First-principles data

formula & case & functional & remark & nearest-neighbour Al–Mo spacing (minimum) [Å] & Bader partial charge on the Al solute [e] & expansion normal to the boundary relative to the clean boundary [Å] \\
\hline
Al-doped Σ3 (110) twist grain boundary of bcc Mo & substituted for Mo, areal solute concentration 2.37 atoms/nm² & r2SCAN & the solute's site lies off the boundary plane & 2.70 & 1.02 & -0.02 \\